Calculated properties

wurtzite ZnSe (P63mc) was studied in DFT (PBEsol), where its hole mass (harmonic mean over directions) equals 0.265 m_e. As measured, ZnSe (F-43m) has a hole mass of 0.6 m_e (density-of-states).
Within r²SCAN+D3(BJ), RuO4 (C2/c) (-2% biaxial strain in the (100) plane) (remark: doubtful) is found to have a hole mass (harmonic mean over directions) of 2.269 m_e.